Calculations on Mg diffusion by exchange with a vacancy in pentatitanium trisilicide (Ti5Si3) [P63/mcm, #193] (substitutional on the Ti site, paired with V_Ti) with r2SCAN (remark: a structure wasn't relaxed in its final electronic state) yield a m_Mg, lowest-energy state of 0 μB, a ground-state relaxation volume of -1.9 Å3, a minimum Mg-Si distance in the ground state of 2.60 Å and a minimum Mg-Ti distance in the ground state of 3.13 Å.